Computed values

AsGaS4 in I-4 by r2SCAN => lowest zone-center optical phonon frequency (negative if imaginary) 92.25 1/cm, direction-averaged optical dielectric constant 5.397, polarization-averaged long-wavelength refractive index 2.323, birefringence Δn (n_e − n_o) 0.061
Ir5Ag in P4/mmm by r2SCAN => volume per atom 14.7 Å³/atom
RbNaS in P4/nmm by DD-PBE0 => calculated lowest direct band-gap energy E_dir 4.285 eV
CoNiZr2 in P2_1/m, -1% biaxial strain in the (001) plane by HSE06 => density of states within about 0.2 eV of the Fermi energy 0.636 states/eV per atom, strain energy per atom 1.884 meV atom⁻¹, direction-averaged in-plane stress σ_ip (positive for tension) -1.561 GPa
TaCrC in P3m1 by MACE-MPA-0 (machine-learned potential) => K_0 222 GPa
GePbSe2 in P4/nmm by PET-MAD-S 1.6 (machine-learned potential) => volume per atom 27.2 Å³/atom
ordered Ga0.2Al0.8N in I-4 by PBEsol => static dielectric constant ε_0 8.9
Hg4SSe2Te in R3m by PET-OMat-S (machine-learned potential) => second-order elastic constant C44 11.79 GPa, Poisson's ratio from the Hill-averaged bulk and shear moduli 0.345, longitudinal sound speed in the polycrystalline material 2.794 km/s, shear sound speed (polycrystalline) 1.358 km/s, Debye temperature Θ_D from the average sound velocity 144.1 K
OSe2Sr3 in P-3m1, on the lattice of Sr3OS2 by DD-r²SCANH => calculated lowest direct band-gap energy E_dir 4.032 eV
Al4As4InN in R3m by PBEsol => formation energy per atom -0.34 eV per atom
ordered Cd0.4Zn0.6Te in I-4m2 by HSE06 => calculated lowest direct band-gap energy E_dir 1.795 eV [measured: Cd0.4Zn0.6Te (alloy, zincblende, F-43m): optical gap = 1.7 eV (film, direct, thermally evaporated, annealed at 400 C in Ar, UV-VIS-NIR spectroscopy)]
ScNiGa5 in P4/mmm by PBEsol => formation energy per atom -0.49 eV per atom